Calculated properties

| Formula | Space group | System | Functional | Remark | Result |
|---|---|---|---|---|---|
| Ir (iridium) | Fm3̄m | Y_Ir center | DFT-r2SCAN | - | relaxation volume in a 216-site supercell 8.5 Å³; shortest defect–Ir distance 2.78 angstrom; Bader charge of the Y defect atom 1.62 e |
| MoSi₂ (moly disilicide) | I4/mmm | Ta_Si center | DFT-r2SCAN | - | relaxation volume in a 225-site supercell 9.0 Å³; shortest defect–Mo distance 2.64 angstrom; Bader charge of the Ta defect atom 1.04 e |
| diamond cubic Si | Fd-3m | Zn on Si's site next to a vacancy of Si, in its lowest form at each charge | DFT-r2SCAN | - | relaxation volume in charge state -1 with the Fermi level at the valence band maximum -24.2 Å³; V_rel (q = -1, E_F = CBM) -21.3 Å³; biaxial strain coefficient of the defect formation energy ((001) plane, tensile positive), lowest value over all orientations, charge state -1, Fermi energy at the valence-band edge 176 meV/%; biaxial strain coefficient of the defect formation energy ((001) plane, tensile positive), highest value over all orientations, charge state -1, Fermi energy at the valence-band edge 203 meV/%; rate of change of the formation energy with uniaxial-stress tensile strain along [110], q = -1, Fermi energy at the valence band edge, lowest value over orientations 18 meV/%; max ∂E_form/∂ε for [110] uniaxial stress, tension positive, maximum taken over orientations, charge state q = -1, ε_F = VBM 148 meV/% |
| monoclinic ZrO2 | P21/c | C on O's site next to a vacancy of O, in its lowest form at each charge | DFT-HSE06 | not checked against measurements | relaxation volume in charge state -2 with the Fermi level at the valence band maximum 5.8 Å³; V_rel (q = -2, E_F = CBM) 6.9 Å³; sensitivity of the defect formation energy to biaxial tensile strain in the (001) plane, charge state -2, electron chemical potential at the VBM -160 meV/%; rate of change of formation energy with axial tensile strain, stress applied along [100] only, charge -2, electron chemical potential at the valence band maximum -123 meV/% |
| GaN (gallium(III) nitride) | - | Re_Ga center, ground-state structure at each charge state q | HSEsol | not checked against measurements | relaxation volume in charge state +2 with the Fermi level at the valence band maximum 5.3 Å³; V_rel (q = +2, E_F = CBM) 17.1 Å³; sensitivity of the defect formation energy to biaxial tensile strain in the (001) plane, charge state +2, electron chemical potential at the VBM -191 meV/%; rate of change of formation energy with axial tensile strain, stress applied along [100] only, charge +2, electron chemical potential at the valence band maximum -64 meV/% |
| Cu | Fm-3m | Ta on Cu's site next to a vacancy of Cu, in the lowest form on its migration path | DFT-PBEsol | a rival form or path lies close; this method missed its lab check | relaxation volume 2.4 Å³ |
| hexagonal lanthanum(III) oxide | P3̄m1 | Si_La center, ground-state structure at each charge state q | DFT-HSE06 | not checked against measurements | relaxation volume in charge state +1 with the Fermi level at the valence band maximum -1.0 Å³; V_rel (q = +1, E_F = CBM) -0.2 Å³; sensitivity of the defect formation energy to biaxial tensile strain in the (001) plane, charge state +1, electron chemical potential at the VBM 250 meV/%; rate of change of formation energy with axial tensile strain, stress applied along [100] only, charge +1, electron chemical potential at the valence band maximum 42 meV/% |
| Al3Sc | Pm-3m | off-center P on Sc's site | DFT-r2SCAN | - | relaxation volume in a 216-site supercell 4.3 Å³; shortest defect–Al distance 2.38 angstrom; distance of the P defect atom from the centre of its site 1.07 angstrom; Bader charge of the P defect atom -2.54 e |
| zinc-blende SiGe | - | (Hᵢ–B_Ge) defect complex, atomically ordered alloy, global-minimum geometry for each charge state q | DFT-r2SCAN | the pair may not be bound; not checked against measurements | relaxation volume in charge state -2 with the Fermi level at the valence band maximum -19.4 Å³; V_rel (q = -2, E_F = CBM) -13.8 Å³; biaxial strain coefficient of the defect formation energy ((001) plane, tensile positive), lowest value over all orientations, charge state -2, Fermi energy at the valence-band edge 122 meV/%; biaxial strain coefficient of the defect formation energy ((001) plane, tensile positive), highest value over all orientations, charge state -2, Fermi energy at the valence-band edge 138 meV/%; rate of change of the formation energy with uniaxial-stress tensile strain along [110], q = -2, Fermi energy at the valence band edge, lowest value over orientations 58 meV/%; max ∂E_form/∂ε for [110] uniaxial stress, tension positive, maximum taken over orientations, charge state q = -2, ε_F = VBM 68 meV/% |
| 4H-carborundum | P6₃mc | (V_Si–Bi_Si) defect complex, at the energy minimum of the migration path | DFT-r2SCAN | a rival form or path lies close; not checked against measurements | relaxation volume in charge state +1 with the Fermi level at the valence band maximum 2.0 Å³; V_rel (q = +1, E_F = CBM) 2.4 Å³ |
| β-trisilicon tetranitride | P6₃/m | As_Si center, ground-state structure at each charge state q | DD-r2SCAN | not checked against measurements | relaxation volume in charge state -3 with the Fermi level at the valence band maximum 9.3 Å³; V_rel (q = -3, E_F = CBM) 2.5 Å³; sensitivity of the defect formation energy to biaxial tensile strain in the (001) plane, charge state -3, electron chemical potential at the VBM -251 meV/%; rate of change of the formation energy with uniaxial-stress tensile strain along [100], q = -3, Fermi energy at the valence band edge, lowest value over orientations -149 meV/%; max ∂E_form/∂ε for [100] uniaxial stress, tension positive, maximum taken over orientations, charge state q = -3, ε_F = VBM -23 meV/% |
| Al₃Ru₂ | I4/mmm | substitutional O (O_Ru) in the off-centre configuration | DFT-r2SCAN | - | relaxation volume in a 245-site supercell 1.0 Å³; shortest defect–Al distance 1.80 angstrom; distance of the O defect atom from the centre of its site 1.33 angstrom; Bader charge of the O defect atom -1.93 e |
| Zr₂Si (dizirconium silicide) | I4/mcm | Zrᵢ center | DFT-r2SCAN | - | relaxation volume in a 192-site supercell 26.2 Å³; shortest defect–Zr distance 2.48 angstrom |
| MgO (magnesia) | - | S_O center, ground-state structure at each charge state q | DFT-r2SCAN | not checked against measurements | V_rel (q = 0) 17.0 Å³; strain derivative of the formation energy in charge state 0 under tensile biaxial strain in the (001) plane -245 meV/%; formation energy change per unit tensile strain under [110] uniaxial stress, defect charge 0 -116 meV/% |
| ZrSi2 | Cmcm | Ni on Si's site, the 4c Si site whose nearest neighbor is Si at 2.60 Å | DFT-r2SCAN | - | relaxation volume in a 216-site supercell -3.3 Å³; shortest defect–Si distance 2.44 angstrom; Bader charge of the Ni defect atom -0.51 e |
| TiN (titanium mononitride) | - | Ta_Ti center | DFT-PBEsol | not checked against measurements | relaxation volume 2.8 Å³; slope of the defect formation energy versus biaxial strain in the (001) plane (tensile positive) -83 meV/%; formation energy change per unit tensile strain under [100] uniaxial stress -35 meV/% |
| rutile stannic oxide | P4₂/mnm | (V_O–Cl_O) defect complex, at the energy minimum of the migration path | DFT-HSE06 | a rival form or path lies close; not checked against measurements | relaxation volume in charge state +3 with the Fermi level at the valence band maximum 11.7 Å³; V_rel (q = +3, E_F = CBM) 38.2 Å³ |
| AlN (aluminium nitride) | - | Clᵢ center, at the energy minimum of the migration path | DFT-PBEsol | not checked against measurements | relaxation volume in charge state +1 with the Fermi level at the valence band maximum 16.7 Å³; V_rel (q = +1, E_F = CBM) 23.3 Å³ |
| θ-aluminium oxide | C2/m | N_O center, ground-state structure at each charge state q | DFT-r2SCAN | not checked against measurements | relaxation volume in charge state -1 with the Fermi level at the valence band maximum 3.6 Å³; V_rel (q = -1, E_F = CBM) -3.6 Å³; sensitivity of the defect formation energy to biaxial tensile strain in the (001) plane, charge state -1, electron chemical potential at the VBM -82 meV/%; rate of change of formation energy with axial tensile strain, stress applied along [100] only, charge -1, electron chemical potential at the valence band maximum -31 meV/% |
| IrAl₃ | P6₃/mmc | V_Al center, Wyckoff multiplicity 2, site symmetry -6m2 | DFT-r2SCAN | the crystal distorts easily, so it may depend on the cell | relaxation volume in a 144-site supercell -4.7 Å³ |
| HfZrO₄ (hafnium zirconate) | Pc | Cuᵢ center, ordered alloy, at the energy minimum of the migration path | DFT-r2SCAN | a rival form or path lies close; not checked against measurements | relaxation volume in charge state +2 with the Fermi level at the valence band maximum 11.1 Å³; V_rel (q = +2, E_F = CBM) 15.3 Å³ |
| C | Fd-3m | Hg on C's site, in its lowest form at each charge | DFT-r2SCAN | - | relaxation volume in charge state +1 with the Fermi level at the valence band maximum 16.7 Å³; V_rel (q = +1, E_F = CBM) 17.6 Å³; sensitivity of the defect formation energy to biaxial tensile strain in the (001) plane, charge state +1, electron chemical potential at the VBM -841 meV/%; rate of change of formation energy with axial tensile strain, stress applied along [110] only, charge +1, electron chemical potential at the valence band maximum -415 meV/% |
| beta-Ga2O3 | C2/m | Ti on Ga's site next to a vacancy of Ga, in the lowest form on its migration path | DFT-HSE06 | not checked against measurements | relaxation volume in charge state -2 with the Fermi level at the valence band maximum 3.0 Å³; V_rel (q = -2, E_F = CBM) -11.8 Å³ |
| RhSi | P213 | interstitial Cl | DFT-r2SCAN | a host atom left its site as it relaxed | relaxation volume in a 216-site supercell 27.9 Å³; shortest defect–Si distance 2.14 angstrom; Bader charge of the Cl defect atom -0.92 e |